Calculated properties

low-density a-InGaZnO4 model with ρ = 5.53 g·cm⁻³, Zn atom (bonded to 4 O; 3.30 Å from the defect) at an O vacancy holding two H (charge 0; as two H on metals; the missing O was bonded to 3 In and 1 Ga; nearest metals Ga at 1.9 Å, In at 2.3 Å, In at 2.4 Å, In at 2.8 Å and In at 3.6 Å) | r²SCAN (remark: not checked against measurements; a learned potential made the glass; includes a lasting rearrangement of the glass; with the core hole its sign may differ) | Zn 1s binding energy shift in the initial-state approximation, relative to the Zn mean in the pristine film -0.05 eV | initial-state Zn 1s core-level shift (CLS) from the same atom's binding energy in the pristine structure 0.00 eV